{"compound": "AlH(CH3)2I* → AlH(CH3)I* + CH3* on Al/Sc-terminated Al3Sc(111)", "method": "rev-vdW-DF2", "remark": "this method puts whole depositions too far uphill", "reaction energy (each species adsorbed separately) [eV]": -0.08}
{"compound": "V_O defect in amorphous InGaZnO4", "system": "168-atom sample no. 1", "method": "DD-PBE0 + transition-state theory with r²SCAN prefactors", "remark": "a learned potential made the glass; not checked against measurements; the highest saddle's energy is only estimated", "activation energy of the defect's diffusivity (charge +2, 100 to 400 °C) [eV]": 1.62, "log10 of the diffusivity's Arrhenius prefactor in cm²/s (charge +2, 100 to 400 °C)": -1.2}
{"compound": "interfacial Zr in the Cu(111)/SiO2(0001) coincidence interface (crystalline SiO2, α-quartz structure, O-terminated)", "system": "one solute atom per 0.66 nm², matched at 4:1 surface cells, rotated by 0°, SiO2 strained by 2.8% and 2.8%", "method": "r2SCAN", "remark": "not checked against measurements; an idealized interface, with no sites tried inside the SiO2; the fracture surfaces are metastable; the conductor would break within itself first; the bare oxygen-rich face may have a lower form", "free-surface segregation energy from a substitutional site in bulk Cu (negative if bound) (solute on the Cu fracture surface) [eV]": -0.71}
{"compound": "single gas-phase pair of neutral He and In atoms", "system": "lowest electronic state found, the interaction energy over the bare nuclei's repulsion", "method": "scalar-relativistic r²SCAN", "remark": "not checked against measurements", "screening function (0.3 Å apart)": 0.183, "screening function (0.35 Å apart)": 0.148, "screening function (0.4 Å apart)": 0.119, "screening function (0.45 Å apart)": 0.0969, "screening function (0.5 Å apart)": 0.0800, "screening function (0.6 Å apart)": 0.0566}
{"compound": "amorphous In-Ga oxide (In:Ga = 2:1)", "system": "O atom (neighbours Ga at 1.87 Å (which has 4 O), Ga at 1.88 Å (3 O), Ga at 2.10 Å (6 O); 2.67 Å from the defect) at an O vacancy (charge +1; the missing O was bonded to 2 In and 2 Ga; nearest metals Ga at 1.8 Å, In at 2.5 Å, Ga at 2.6 Å, In at 2.8 Å and Ga at 3.4 Å)", "method": "HSE06 on r²SCAN geometries", "remark": "a learned potential made the glass; it may ionize in a larger cell; this form is never the stable one in HSE06", "net s spin on the atom (in its PAW sphere) [electrons]": 0.010, "net p spin on the atom (in its PAW sphere) [electrons]": 0.057}
{"compound": "monoclinic hafnium oxide", "system": "C–Mg complex (C_O–Mg_Hf), in its lowest form at each charge", "method": "r2SCAN", "remark": "not checked against measurements", "relaxation volume (charge +2, Fermi level at the valence band top) [Å³]": 0.7, "relaxation volume (charge +2, Fermi level at the conduction band bottom) [Å³]": 2.5, "slope of the formation energy with tensile biaxial strain in the (001) plane (charge +2, Fermi level at the valence band top) [meV/%]": -28, "slope of the formation energy with tensile strain under uniaxial stress along [100] (charge +2, Fermi level at the valence band top) [meV/%]": 0}
{"compound": "AlN in the NaCl (B1) structure containing 16.7% zinc and 16.7% silicon on the metal sites", "system": "stress-free, one quasi-random Al32Zn8Si8N48 cell", "method": "HSE06 on r²SCAN+rVV10 geometries", "remark": "the same calculation in r2SCAN+rVV10 missed its lab check", "energy relative to the wurtzite phase [meV per formula unit]": 479.5}
{"compound": "Cl adatom on the Al-terminated (100) surface of RuAl", "method": "rev-vdW-DF2", "shortest bond from adsorbate Cl to surface Al [Å]": 2.21}
{"compound": "amorphous In-Zn oxide (In:Zn = 1:1)", "system": "In atom (bonded to 5 O and 1 H; to 5 O without the defect; 1.82 Å from the defect) at an O vacancy holding two H (charge 0; as two H on metals; the missing O was bonded to 4 In; nearest metals In at 2.1 Å, In at 2.2 Å, In at 2.2 Å, In at 2.3 Å and Zn at 3.5 Å)", "method": "LAK on r²SCAN geometries", "remark": "such values missed their lab check, which had only other elements; a learned potential made the glass", "quadrupole coupling C_Q of ¹¹⁵In [MHz]": 225}
{"compound": "amorphous In-Ga-Zn-O (In:Ga:Zn = 1:3:2)", "system": "Ga atom (bonded to 4 O; 3.91 Å from the defect) at an O vacancy (charge 0; the missing O was bonded to 1 In, 1 Ga and 1 Zn; nearest metals Zn at 1.7 Å, In at 2.0 Å, Ga at 2.6 Å, Zn at 3.2 Å and Ga at 3.6 Å)", "method": "HSE06 on r²SCAN geometries", "remark": "such values missed their lab check; a learned potential made the glass; the sign means little, as η is near 1", "quadrupole coupling C_Q of ⁷¹Ga [MHz]": -11.9}
{"compound": "otherwise H-terminated 4H-SiC(0001)", "system": "reaction C2H4(g) → C2H4* (addition to dangling bonds; one C atom bonds to each site) at two neighbouring top atoms (bare Si and bare Si), 0.98 nm² cell", "method": "RPBE//r²SCAN+rVV10", "remark": "not checked against measurements; its electronic state is in doubt", "reaction energy (from the separated reactants to the product) [eV]": -3.01}
{"compound": "gas-phase dissociative ionization e⁻ + 1,3-C4F6 → C2F3⁺ + C2F3 + 2 e⁻", "system": "parent molecule: hexafluoro-1,3-butadiene", "method": "r²SCAN-D4//ωB97X-D3(BJ)", "remark": "a ground state's spin is unsure", "thermochemical threshold energy at 0 K [eV]": 14.86}
{"compound": "breaking of the Ge-O bond in a cluster model of SiGe oxide, Ge(OH)3-OSiH3, on reaction with HCl in the aqueous phase", "system": "3 further explicit waters, etchant at 1 mol/L, its parts already together, associative path", "method": "DLPNO-CCSD(T)/CBS//B3LYP-D4 plus ωB97M-V/SMD solvation", "remark": "this method missed its lab check", "Gibbs energy barrier at 25 °C (largest rise from the reactants or any minimum reached first) [kJ/mol]": 39.9, "log10 of the Eyring rate per bond in s⁻¹ (25 °C, 1 mol/L of preassociated etchant)": 5.8}
{"compound": "SiCl2 on Si-terminated CoSi2(111) with 10.8 O atoms per nm² preadsorbed", "system": "1.12 nm² cell", "method": "r²SCAN+rVV10//rev-vdW-DF2", "remark": "the same calculation in rev-vdW-DF2 missed its lab check on clean surfaces; the surface itself rearranges; the layer rearranges into a lower form than its reference; an adsorbed state may be short-lived; the layer has a lower arrangement that the search missed; may include a further rebuilding of the surface", "adsorption energy (negative if bound) [eV]": -1.89, "change in adsorption energy from the clean surface (positive if weaker) [eV]": 0.85}
{"compound": "unmodified (10-10) surface of B4-type (wurtzite) ZnO", "system": "ligand transfer O* + MoF6 → O-MoF5* + F*, which hands F to a top Zn atom (originally bonded to 3 O), 1.34 nm² cell", "method": "r²SCAN+rVV10", "remark": "the saddle may be that of another motion", "zero-point correction to the activation barrier (from the adsorbed state) [eV]": -0.02, "zero-point correction to the transition-state energy (relative to the separated reactants) [eV]": 0.00}
{"compound": "amorphous In-Ga-Zn oxide (In:Ga:Zn = 5:1:3)", "system": "O atom (bonded to 3 In and 1 Zn; 2.83 Å from the defect) at an O vacancy holding one H (charge +1; as H on metal; the missing O was bonded to 2 In, 1 Ga and 1 Zn; nearest metals In at 2.0 Å, In at 2.2 Å, Zn at 2.5 Å, Ga at 2.8 Å and Zn at 3.6 Å)", "method": "HSE06 on r²SCAN geometries", "remark": "such values missed their lab check; a learned potential made the glass; the structure isn't a minimum in HSE06", "quadrupole coupling C_Q of ¹⁷O [MHz]": 1.91}
{"compound": "amorphous In-Ga-Zn-O (In:Ga:Zn = 1:4:1)", "system": "In atom (neighbours O at 2.11, 2.11, 2.13, 2.21 and 2.28 Å; nearest metal Ga at 3.08 Å; 5.36 Å from the defect) at an O vacancy (charge +1; the missing O was bonded to 3 Ga; nearest metals Ga at 1.8 Å, Ga at 2.4 Å, Ga at 2.8 Å, Ga at 2.9 Å and Ga at 3.1 Å)", "method": "r2SCAN", "remark": "a learned potential made the glass; this form is never the stable one in HSE06", "net s spin on the atom (in its PAW sphere) [electrons]": 0.001, "net p spin on the atom (in its PAW sphere) [electrons]": 0.001, "net d spin on the atom (in its PAW sphere) [electrons]": 0.001}
{"compound": "gas-phase ion-pair formation e⁻ + Mg(iPr-amd) → Mg⁺ + iPr-amd⁻ + e⁻", "system": "iPr-amd: N,N'-diisopropylacetamidinato", "method": "PBE0-D3(BJ)//ωB97X-D3(BJ)", "remark": "not checked against measurements", "thermochemical threshold energy at 0 K [eV]": 8.31}
{"compound": "W", "space_group": "Im-3m", "system": "free-standing 0.45 nm thick (110) film, 2 atomic layers, 300 K, current along [1-1-1]", "method": "PBEsol on rescaled r²SCAN geometries", "remark": "not checked against measurements", "ballistic conductance per width (Fermi level shifted by -0.2 eV) [G₀/nm]": 8.36, "ballistic conductance per width (Fermi level shifted by -0.1 eV) [G₀/nm]": 8.83, "ballistic conductance per width (Fermi level shifted by +0.1 eV) [G₀/nm]": 9.40, "ballistic conductance per width (Fermi level shifted by +0.2 eV) [G₀/nm]": 8.95}
{"compound": "interstitial H in amorphous In-Ga-Zn-O with an In:Ga:Zn atomic ratio of 3:1:2", "method": "DD-PBE0", "remark": "a learned potential made the glass; not checked against measurements; some of its traps are shallow in r2SCAN, and may ionise in a larger cell", "standard deviation over sites of the transition level (+1/-1) [eV]": 0.26, "standard deviation over sites of the transition level (+1/-1, after any downhill hop at each charge) [eV]": 0.25}
{"compound": "gas-phase dissociative attachment (e + MgF(OH) → OH + MgF⁻)", "method": "PBE0-D3(BJ)//ωB97X-D3(BJ)", "remark": "not checked against measurements", "thermochemical threshold energy at 0 K [eV]": 3.06}
{"compound": "CHCHCHC(ads) on RhAl(110) with Al/Rh termination", "method": "r²SCAN+rVV10//rev-vdW-DF2", "remark": "the same calculation in rev-vdW-DF2 missed its lab check", "formation energy (against CH4(g) and H2(g)) [eV]": 5.81}
{"compound": "hydrogen interstitial defect in a-Ga-Zn-O, Ga/Zn = 5/1", "system": "174-atom sample no. 5, Fermi level at the conduction band minimum, against ½H2", "method": "HSE06 (relaxed in HSE06)", "remark": "a learned potential made the glass; the activation energy is too high, to judge by measurements", "lowest formation energy plus long-range migration barrier (charge +1) [eV]": 1.02}
{"compound": "bare (0001) surface of α-Al2O3", "system": "surface O atom (bonded to 5 Al; 2.2 Å below the adsorbate-free surface's top heavy atom) beside reacted Ta(NMe2)5 (split into C8H24N4Ta (on Al and O) and C2H6N (on Al)), coverage 0.73 per nm²", "method": "PBEsol ΔSCF on r²SCAN+rVV10 geometries", "remark": "its lab check passed, but had no case like this; other products may be lower", "core-level O 1s binding energy (from the vacuum level of the adsorbate-free surface, calibrated to one measured line) [eV]": 535.66, "core-level O 1s binding-energy shift (relative to the substrate's own line) [eV]": 0.19}